Computed values

Pb₄SSe₂Te in R3m, rhombohedral, (0001) plane strained biaxially by +1%, remaining dimensions unchanged by GFN1-xTB (tight binding) => E(ε) − E(0) 3.205 meV per atom, ⟨σ_∥⟩ (tension positive) 1.908 GPa
Pb₂SeTe in P4mm, tetragonal, uniaxial ε_[001] = +1%, ε_⊥ = 0 by GFN1-xTB (tight binding) => E(ε) − E(0) 0.461 meV per atom, uniaxial stress σ (positive in tension) 0.496 GPa
carbon, isolated sheet, +1.6% equibiaxial in-plane strain by GFN1-xTB (tight binding) => E(ε) − E(0) 19.22 meV per atom, average in-plane stress (tensile positive) 7.082 N/m
rock-salt lanthanum phosphide, (001) plane strained biaxially by +2.4%, remaining dimensions unchanged by PBEsol => E(ε) − E(0) 17.71 meV per atom, ⟨σ_∥⟩ (tension positive) 4.284 GPa
beta′-AgZn in Pm-3m, +1% biaxial strain in the (001) plane by PET-OMAD-S (machine-learned potential) => E(ε) − E(0) 0.291 meV per atom, ⟨σ_∥⟩ (tension positive) 0.326 GPa
Ba3ZrTi2O9 in Pmm2, -1% uniaxial strain along [001] by PBEsol => E(ε) − E(0) 0.808 meV per atom, uniaxial stress σ (positive in tension) -1.698 GPa
IrRhCo8 in P3m1, -0.75% biaxial strain in the (0001) plane by MACE-MPA-0 (machine-learned potential) => E(ε) − E(0) 2.079 meV per atom, ⟨σ_∥⟩ (tension positive) -3.811 GPa
TiW6 in Fmmm, +2.4% biaxial strain in the (001) plane by EAM (force field) => E(ε) − E(0) 27.16 meV per atom, ⟨σ_∥⟩ (tension positive) 10.72 GPa